* TlBaSe2 [No. 121]: r2SCAN, of the electrons alone birefringence 0.137, refractive index 2.892
* Bi2SI [No. 166]: r2SCAN meta-GGA width of the hyperbolic range of photon energy 0.00 eV, chroma C* 3, lightness L* 67, redness a* 1, yellowness b* -3, share of sunlight that a flat surface absorbs 63 %
* Sc2HfZrN4 [No. 123]: phonons alone in PBEsol, at 300 K mean free path of electrons at 300 K 11.9 nm
* SrCdO2 [No. 141]: HSE06 hybrid DFT net moment 0.0 μB per atom
* MgSnS2 [No. 141]: r2SCAN+rVV10 volume 21 Å³ per atom
* CaMg2N2 (calcium magnesium nitride) [No. 164]: r2SCAN, of the electrons alone, at long wavelengths refractive index 2.272, birefringence 0.094
* LiVN2 [P4/nmm], temperature: 300: Boltzmann equation in PET-OMat (on a structure that the potential relaxed and DFT didn't) free path beyond which half of the heat is carried at 300 K by the Boltzmann equation in a learned potential 17.9 nm
* scheelite-type lead tungsten oxide [No. 88]: r2SCAN, of the electrons alone, at long wavelengths refractive index 2.140, birefringence 0.062 [experimental value: refractive index = 2.269 (stolzite, at 589 nm), size of the birefringence = 0.08 (stolzite, at 589 nm)]
* Hg2Mo3Te3 [No. 63]: r2SCAN+rVV10 volume 25 Å³ per atom
* CaIn2Sn2 [No. 65]: r2SCAN, from the optical spectrum plasma energy of the free electrons 5.26 eV
* MoTc3Al2B4 [No. 38]: HSE06 hybrid DFT calculated band gap 0.0 eV
* Li2MgF4 [No. 55]: r2SCAN meta-GGA static permittivity 7
* K3AgO2 [No. 72], temperature: 300: Boltzmann equation in r2SCAN mean lattice thermal conductivity at 300 K by the Boltzmann equation in r2SCAN 1.67 W/(m K)
* Ba(SCN)2 (barium thiocyanate) [No. 31]: r2SCAN meta-GGA net moment 0.0 μB per atom
* Ba3HfSiSe7 [No. 173]: r2SCAN+rVV10 density 5.25 g/cm³, energy above competing phases 34 meV/atom, cohesive energy 4.87 eV/atom
* CuZn2GaS4 [No. 31]: DD-r2SCANH with spin-orbit coupling calculated band gap 3.0 eV
* CaZn2Si2 [No. 139]: PBEsol, at 300 K with vibrations volume at 300 K with vibrations by PBEsol 17.82 Å³ per atom
* γ-chromium(III) oxyhydroxide [No. 36]: r2SCAN+rVV10 energy of formation -2.0 eV per atom [experimental value: Cr2O3(H2O) (phase not stated): formation enthalpy = -358 kcal/mol (298 K)]
* TlHoS2 [No. 166]: r2SCAN+rVV10 energy of formation -1.7 eV per atom
* CsNbB2O6 [No. 31]: r2SCAN meta-GGA density 3.86 g/cm³, energy above competing phases -15 meV/atom, cohesive energy 6.34 eV/atom
* IrTe6I3 [No. 167]: r2SCAN+D4 energy of formation -0.2 eV per atom
* BaCuS4 [P4/m]: r2SCAN+rVV10 net moment 0.0 μB per atom
* CrP2 (chromium diphosphide) [No. 140], NM calculation: r2SCAN meta-GGA calculated band gap 0.0 eV
* SrZnAsF [P4/nmm]: an optimally tuned hybrid with spin-orbit coupling calculated band gap 1.7 eV